WSi₂ (#139), one N atom captured by the Si monovacancy by r²SCAN+rVV10 on rescaled r²SCAN geometries (remark: not checked against measurements) -> log10 of the vacancies per host atom needed to trap half of the N (100 °C) -25.8, log10 of the vacancies per host atom needed to trap half of the N (400 °C) -14.4, log10 of the vacancies per host atom needed to trap half of the N (800 °C) -9.1
anatase polymorph of TiO₂ with substitution of 1 Ti by La and 1 O by Cl in every 16 formula units, most stable configuration found, fully relaxed cell, P1 symmetry, ideal anatase axes with a ≤ b by PBEsol (remark: not checked against measurements; includes local shifts around the defects) -> mean polar displacement of Ti along a 0.000 Å, mean polar displacement of Ti along b 0.046 Å, mean polar displacement of Ti along c 0.059 Å
reaction 12 CoSi2(s) + Co(Me-amd)2(g) → Si3N4(s) + 13 CoSi(s) + 8 SiC(s) + 9 H2(g), Me-amd: N,N'-dimethylacetamidinate by r²SCAN+rVV10//rev-vdW-DF2 (remark: this method missed its lab check, putting depositions too far uphill) -> reaction free energy with each gas at 1 bar (200 °C) -16.06 eV, reaction free energy with each gas at 1 bar (300 °C) -16.70 eV, reaction free energy with each gas at 1 bar (400 °C) -17.34 eV
amorphous gallium zinc oxide with an atomic Ga:Zn ratio of 2:1, O atom (neighbours Ga at 1.81 Å (which has 4 O), Ga at 1.87 Å (4 O), Zn at 2.05 Å (5 O); 3.09 Å from the defect) at an O vacancy holding one H (charge +1; as H on metal; the missing O was bonded to 3 Ga; nearest metals Ga at 1.7 Å, Ga at 2.1 Å, Ga at 3.0 Å, Ga at 3.0 Å and Zn at 3.1 Å) by r2SCAN (remark: such values missed their lab check; a learned potential made the glass) -> quadrupole coupling C_Q of ¹⁷O 5.14 MHz, field-gradient asymmetry η 0.56
pristine (100) face of TiN, ordered monolayer of the sulfonic acid C6H6O3S (R-SO3H → RSO3* + ½ H2, R = phenyl), molecular coverage 3.2 nm⁻², 2 per periodic cell by rev-vdW-DF2 -> mean number of bonds to the surface 2 per molecule, mean bond length from the molecule's O to the surface's Ti 2.11 Å
La₂Hf₂O₇ in non-crystalline form, reaction La-O + HF → La-F + H-O of one molecule with one La-O bond, at one 2.28 Å bond selected for low product energy, attacked La coordinated by 7 O, leaving O by 3 La, La–O–La angles of 91° and 147° to the breaking bond by r²SCAN+rVV10 (remark: a learned potential made the glass; other bonds change too; the molecule falls apart with no barrier) -> zero-point correction to the reaction energy (from the free gas and the empty glass) 0.11 eV
transition state of the gas-phase reaction MoCp2 + SiH(OSiH3)3 → MoH(Si(OSiH3)3)Cp2, singlet path; second reactant: a molecular model of a hydride; surface modeled: silica by ωB97X-D3(BJ) (remark: spin-contaminated) -> magnitude of the imaginary frequency 117 cm-1, total Hirshfeld charge on the first reactant's atoms 0.04 e, magnitude of the net spin population on the first reactant's atoms 0.04
a single W adatom on Mo(110) with Sb in a quarter of its top layer by r²SCAN+rVV10 (remark: this method missed its lab check on metal adatoms; a lower site may have been missed; the adatom is metastable, as it's lower once it enters or rearranges the surface; the adatom is partly embedded, or the surface buckles under it; the added element's arrangement is assumed) -> adsorption energy from the free atom (negative if bound) -5.246 eV
B1-phase Al₀.₇₅Sc₀.₂₅N with Ca occupying 8.33% and Zr occupying 8.33% of cation sites, fully relaxed, single Al₂₈Sc₁₂Zr₄Ca₄N₄₈ SQS by HSE06 on r²SCAN+rVV10 geometries (remark: not checked against measurements) -> highest filled level relative to the wurtzite phase's (aligned at the anions) 0.71 eV, lowest empty level relative to the wurtzite phase's (aligned at the anions) -0.75 eV
Q³ α-cristobalite SiO₂(101) surface (4.9 SiOH nm⁻²), band of the antisymmetric Hf-Cl stretch of Cl bonded to Hf (one mode per cell) at the reacting site before the step O-HfCl3* + H2Se → O-HfCl2(SeH)* + HCl (earlier: HfCl4 binds at O-H and loses Cl as HCl), 1.6 nm² surface cell by PBEsol (remark: not checked against measurements; less sure, as it couples to atoms that were held) -> infrared intensity (per cell, field normal to the surface) 5.2 km/mol
Ga-Y co-doped wurtzite AlN with 4.17% Ga and 4.17% Y on the cation sites, no applied stress, one quasirandom Al₄₄Ga₂Y₂N₄₈ supercell, lowest-energy route found for polarity inversion of 48 f.u., path unconstrained by r²SCAN+rVV10 -> volume per cation site (at the transition state) 21.74 Å³, c/a ratio (at the transition state) 1.605, calculated band gap (at the transition state) 3.92 eV
RuCl(CO)₂* → RuCl(CO)* + CO* on Al/Ru-terminated RuAl(110) by RPBE//rev-vdW-DF2 (remark: this method puts whole depositions too far uphill) -> reaction energy (each species adsorbed separately) -0.32 eV